Simulation summary

CH₂N* dissociation to HCN* + H* on Si-terminated RhSi(011), a MnP-type structure indexed with b < a < c by harmonic transition-state theory on rev-vdW-DF2 (remark: this method missed its lab check on barriers) => log10 of the forward rate constant in s⁻¹ (200 °C) 4.0, log10 of the forward rate constant in s⁻¹ (300 °C) 5.4, log10 of the forward rate constant in s⁻¹ (400 °C) 6.4, log10 of the backward rate constant in s⁻¹ (300 °C, per site at unit coverages) 8.3
the reaction CH2CHCCH* + O* → CHCHCCH* + OH* on Mo(110) by harmonic transition-state theory on optB88-vdW//rev-vdW-DF2 (remark: the same calculation in rev-vdW-DF2 missed its lab check on barriers) => log10 of the forward rate constant in s⁻¹ (200 °C, per site at unit coverages) -1.8, log10 of the forward rate constant in s⁻¹ (300 °C, per site at unit coverages) 0.7, log10 of the forward rate constant in s⁻¹ (400 °C, per site at unit coverages) 2.6, log10 of the backward rate constant in s⁻¹ (300 °C, per site at unit coverages) 7.4
the reaction CH3C(CH3)N* → CH3C(CH2)N* + H* on Al-terminated Al3Ta(110) by harmonic transition-state theory on r2SCAN+rVV10//rev-vdW-DF2 (remark: the same calculation in rev-vdW-DF2 missed its lab check on barriers) => log10 of the forward rate constant in s⁻¹ (200 °C) 0.9, log10 of the forward rate constant in s⁻¹ (300 °C) 2.8, log10 of the forward rate constant in s⁻¹ (400 °C) 4.1, log10 of the backward rate constant in s⁻¹ (300 °C, per site at unit coverages) 8.9
CO₂* → CO* + O* on Ir(111) precovered with 9.7 O/nm², surface cell area 1.03 nm² by harmonic transition-state theory on rev-vdW-DF2 (remark: this method missed its lab check on clean surfaces' barriers; the layer rearranges into a higher form than its reference, and a lower one may exist; the search may have missed a lower arrangement of the layer) => log10 of the forward rate constant in s⁻¹ (200 °C) -8.6, log10 of the forward rate constant in s⁻¹ (300 °C) -5.3, log10 of the forward rate constant in s⁻¹ (400 °C) -3.0, log10 of the backward rate constant in s⁻¹ (300 °C, per site at unit coverages) 5.9, log10 of the reaction probability per collision from the gas (300 °C, if the layer doesn't block it) -17.5
dissociation step *RuH(PF₂)₂(PF₃) → *RuH(PF₂)(PF₃) + *PF₂ on the (0001) facet of Ru by harmonic transition-state theory on optB88-vdW//rev-vdW-DF2 (remark: the same calculation in rev-vdW-DF2 missed its lab check on barriers; an earlier saddle may be higher) => log10 of the forward rate constant in s⁻¹ (200 °C) 6.8, log10 of the forward rate constant in s⁻¹ (300 °C) 7.7, log10 of the forward rate constant in s⁻¹ (400 °C) 8.4, log10 of the backward rate constant in s⁻¹ (300 °C, per site at unit coverages) 9.6
H loss from adsorbed CHNH to give CNH* and H* on β-Mo₂N(001) with Mo/N termination by harmonic transition-state theory on optB88-vdW//rev-vdW-DF2 (remark: the same calculation in rev-vdW-DF2 missed its lab check on barriers) => log10 of the forward rate constant in s⁻¹ (200 °C) 7.4, log10 of the forward rate constant in s⁻¹ (300 °C) 8.4, log10 of the forward rate constant in s⁻¹ (400 °C) 9.2
SiFI* dissociation to SiF* and I* on NiSi(010) with mixed Ni/Si termination (indexed with b < a < c) by harmonic transition-state theory on RPBE//rev-vdW-DF2 => log10 of the forward rate constant in s⁻¹ (200 °C) 10.1, log10 of the forward rate constant in s⁻¹ (300 °C) 10.6, log10 of the forward rate constant in s⁻¹ (400 °C) 10.9, log10 of the backward rate constant in s⁻¹ (300 °C, per site at unit coverages) 7.5
reaction Al(CH3CH(CH2)CH3)(iPr-amd)* → Al(iPr-amd)* + CH3CH(CH2)CH3* on Al-terminated θ-CuAl2(001), iPr-amd: N,N'-diisopropylacetamidinate by harmonic transition-state theory on rev-vdW-DF2 (remark: this method missed its lab check on barriers; the saddle has no imaginary mode on a rigid slab) => log10 of the forward rate constant in s⁻¹ (200 °C) 4.8, log10 of the forward rate constant in s⁻¹ (300 °C) 6.2, log10 of the forward rate constant in s⁻¹ (400 °C) 7.2, log10 of the backward rate constant in s⁻¹ (300 °C, per site at unit coverages) 8.1
direct dissociation of SiC* to adsorbed C and adsorbed Si over Rh(111) by harmonic transition-state theory on RPBE//rev-vdW-DF2 => log10 of the forward rate constant in s⁻¹ (200 °C) 10.2, log10 of the forward rate constant in s⁻¹ (300 °C) 10.6, log10 of the forward rate constant in s⁻¹ (400 °C) 10.9, log10 of the backward rate constant in s⁻¹ (300 °C, per site at unit coverages) 7.7
H transfer from adsorbed acac to the Co(0001) surface to form adsorbed CH₃C(O)CHC(CH₂)O, acac: acetylacetonate by harmonic transition-state theory on rev-vdW-DF2 (remark: this method missed its lab check on barriers) => log10 of the forward rate constant in s⁻¹ (200 °C) 5.8, log10 of the forward rate constant in s⁻¹ (300 °C) 7.1, log10 of the forward rate constant in s⁻¹ (400 °C) 8.1, log10 of the backward rate constant in s⁻¹ (300 °C, per site at unit coverages) 5.2
the reaction CH3CHCH* → CH3CCH* + H* on Al-terminated Al3Ti(110) by harmonic transition-state theory on rev-vdW-DF2 (remark: this method missed its lab check on barriers) => log10 of the forward rate constant in s⁻¹ (200 °C) 7.4, log10 of the forward rate constant in s⁻¹ (300 °C) 8.3, log10 of the forward rate constant in s⁻¹ (400 °C) 8.9, log10 of the backward rate constant in s⁻¹ (300 °C, per site at unit coverages) 7.6
the reaction TaCl4* → TaCl3* + Cl* on N-terminated ε-TaN(10-11) by harmonic transition-state theory on RPBE//rev-vdW-DF2 => log10 of the forward rate constant in s⁻¹ (200 °C) 10.9, log10 of the forward rate constant in s⁻¹ (300 °C) 11.2, log10 of the forward rate constant in s⁻¹ (400 °C) 11.4, log10 of the backward rate constant in s⁻¹ (300 °C, per site at unit coverages) 3.8
the reaction AlCpI* → AlI* + (Cp)* on Al/Sc-terminated Al3Sc(111) by harmonic transition-state theory on r2SCAN+rVV10//rev-vdW-DF2 (remark: the same calculation in rev-vdW-DF2 missed its lab check on barriers) => log10 of the forward rate constant in s⁻¹ (200 °C) 9.4, log10 of the forward rate constant in s⁻¹ (300 °C) 9.8, log10 of the forward rate constant in s⁻¹ (400 °C) 10.1, log10 of the backward rate constant in s⁻¹ (300 °C, per site at unit coverages) 5.3
dissociation of adsorbed Si₂H₆ into adsorbed SiH₃SiH₂ and H on Mo/Si-terminated tetragonal MoSi₂(110) by harmonic transition-state theory on RPBE//rev-vdW-DF2 (remark: an adsorbate has partly split; it probably has a faster way to split) => log10 of the forward rate constant in s⁻¹ (200 °C) 4.8, log10 of the forward rate constant in s⁻¹ (300 °C) 6.3, log10 of the forward rate constant in s⁻¹ (400 °C) 7.3, log10 of the backward rate constant in s⁻¹ (300 °C, per site at unit coverages) 3.9
the reaction CH3C(CH2)N* → CH3C(CH)N* + H* on Co/Si-terminated CoSi(100) by harmonic transition-state theory on RPBE//rev-vdW-DF2 => log10 of the forward rate constant in s⁻¹ (200 °C) 5.4, log10 of the forward rate constant in s⁻¹ (300 °C) 6.7, log10 of the forward rate constant in s⁻¹ (400 °C) 7.6, log10 of the backward rate constant in s⁻¹ (300 °C, per site at unit coverages) 9.2
MoF* + H* → Mo* + HF* on an Si-terminated Mo₅Si₃(110) slab by harmonic transition-state theory on r2SCAN+rVV10//rev-vdW-DF2 (remark: the same calculation in rev-vdW-DF2 missed its lab check on barriers; the saddle is only one stage's, and another may be higher; DFT didn't follow the whole path; the saddle is mainly another motion than the bond's breaking) => log10 of the forward rate constant in s⁻¹ (200 °C, per site at unit coverages) -12.5, log10 of the forward rate constant in s⁻¹ (300 °C, per site at unit coverages) -7.7, log10 of the forward rate constant in s⁻¹ (400 °C, per site at unit coverages) -4.4, log10 of the backward rate constant in s⁻¹ (300 °C, per site at unit coverages) 13.0
reaction Si(CH3)(OC(CF3)(CHC(CF3)(O)))* → hfac* + SiCH3* on Cu(111), hfac: hexafluoroacetylacetonate by harmonic transition-state theory on r2SCAN+rVV10//rev-vdW-DF2 (remark: the same calculation in rev-vdW-DF2 missed its lab check on barriers) => log10 of the forward rate constant in s⁻¹ (200 °C) 4.9, log10 of the forward rate constant in s⁻¹ (300 °C) 6.4, log10 of the forward rate constant in s⁻¹ (400 °C) 7.5, log10 of the backward rate constant in s⁻¹ (300 °C, per site at unit coverages) 10.3
the reaction AlH(Cp)* → Al(Cp)* + H* on Al-terminated RuAl(100) by harmonic transition-state theory on RPBE//rev-vdW-DF2 => log10 of the forward rate constant in s⁻¹ (200 °C) 10.9, log10 of the forward rate constant in s⁻¹ (300 °C) 11.4, log10 of the forward rate constant in s⁻¹ (400 °C) 11.7, log10 of the backward rate constant in s⁻¹ (300 °C, per site at unit coverages) 12.5
NH(a) → H(a) + N(a) dissociation step on the Si-terminated Mo₃Si(110) facet by harmonic transition-state theory on rev-vdW-DF2 (remark: this method missed its lab check on barriers) => log10 of the forward rate constant in s⁻¹ (200 °C) -0.4, log10 of the forward rate constant in s⁻¹ (300 °C) 2.0, log10 of the forward rate constant in s⁻¹ (400 °C) 3.7, log10 of the backward rate constant in s⁻¹ (300 °C, per site at unit coverages) 7.9
the reaction IrCl(CO)2* → Ir(CO)2* + Cl* on Al/Ir-terminated IrAl(110) by harmonic transition-state theory on r2SCAN+rVV10//rev-vdW-DF2 (remark: the same calculation in rev-vdW-DF2 missed its lab check on barriers) => log10 of the forward rate constant in s⁻¹ (200 °C) 8.4, log10 of the forward rate constant in s⁻¹ (300 °C) 9.0, log10 of the forward rate constant in s⁻¹ (400 °C) 9.5, log10 of the backward rate constant in s⁻¹ (300 °C, per site at unit coverages) 5.3
surface reaction CHCHCHC_ads → CCHCHC_ads + H_ads on single-crystal W(110) by harmonic transition-state theory on optB88-vdW//rev-vdW-DF2 (remark: the same calculation in rev-vdW-DF2 missed its lab check on barriers) => log10 of the forward rate constant in s⁻¹ (200 °C) 7.2, log10 of the forward rate constant in s⁻¹ (300 °C) 8.3, log10 of the forward rate constant in s⁻¹ (400 °C) 9.0, log10 of the backward rate constant in s⁻¹ (300 °C, per site at unit coverages) 4.5
W(OH)Cl₄(ads) → WCl₄(ads) + OH(ads) on Si-terminated t-WSi₂(112) by harmonic transition-state theory on r2SCAN+rVV10//rev-vdW-DF2 (remark: the same calculation in rev-vdW-DF2 missed its lab check on barriers; the surface itself rearranges; a reactant or product has no intact minimum) => log10 of the forward rate constant in s⁻¹ (200 °C) 8.5, log10 of the forward rate constant in s⁻¹ (300 °C) 9.4, log10 of the forward rate constant in s⁻¹ (400 °C) 10.0
the reaction CHOH* → COH* + H* on Si-terminated C54-TiSi2(111) by harmonic transition-state theory on r2SCAN+rVV10//rev-vdW-DF2 (remark: the same calculation in rev-vdW-DF2 missed its lab check on barriers) => log10 of the forward rate constant in s⁻¹ (200 °C) 6.3, log10 of the forward rate constant in s⁻¹ (300 °C) 7.5, log10 of the forward rate constant in s⁻¹ (400 °C) 8.4, log10 of the backward rate constant in s⁻¹ (300 °C, per site at unit coverages) 7.8
elementary step CH₃N(CH₃)NH* → N(CH₃)₂* + NH* on TiN(100) with mixed N/Ti termination by harmonic transition-state theory on r2SCAN+rVV10//rev-vdW-DF2 (remark: the same calculation in rev-vdW-DF2 missed its lab check on barriers) => log10 of the forward rate constant in s⁻¹ (200 °C) 4.3, log10 of the forward rate constant in s⁻¹ (300 °C) 5.9, log10 of the forward rate constant in s⁻¹ (400 °C) 7.1, log10 of the backward rate constant in s⁻¹ (300 °C, per site at unit coverages) -1.6